Simulation summary

When RaMoF6 in R-3m is calculated with r2SCAN, the largest spin moment on one atom is 1.738 μB. We ran HSEsol on IrBaSiO6 in P312 (+6.75% [0001]/[11-20] shear strain) and found that its largest spin moment on one atom is 1.565 μB. We ran HSE06 on CrAgTeF2 in P4/mmm (up-up-down spin configuration) and found that its largest spin moment on one atom is 3.377 μB. We ran r2SCAN+rVV10 on MnK2Se2 in Ibam (remark: not the ground state) and found that its largest spin moment on one atom is 4.427 μB. When CrCoY2O6 in R-3 is calculated with vdW-DF-C09, the largest spin moment on one atom is 2.412 μB. We ran HSE06 on MnS in P63mc (on the lattice of MgS) and found that its largest spin moment on one atom is 4.542 μB. Experimentally, unstrained MnS (wurtzite, P63mc) has an ordered moment of 5 μB (for Mn). When rutile vanadium(IV) oxide (+2.25% [110]/[001] shear strain) is calculated with HSE06 (remark: doubtful: the cells may be in different spin or electronic states, so their differences needn't come from the stated change), the largest spin moment on one atom is 0.910 μB. We ran optPBE-vdW on MnMg2TeO6 in P1 (up-up-down spin configuration) and found that its largest spin moment on one atom is 4.362 μB and its energy relative to the parallel start is -24.56 meV per Mn atom. We ran HSE06 on Pt2VMoS8 in P2 (fixed MoVPt2Se8 cell) (remark: doubtful) and found that its largest spin moment on one atom is 1.703 μB. When CrSiO3 in Pmma (on the lattice of ZnSiO3) is calculated with r2SCAN, the largest spin moment on one atom is 3.692 μB. We ran r2SCAN on VBaO2H in P4/mmm (fixed SrVO2H cell) and found that its largest spin moment on one atom is 1.674 μB. When NiCu2MnTe4 in P-42m is calculated with HSE06, the largest spin moment on one atom is 4.103 μB.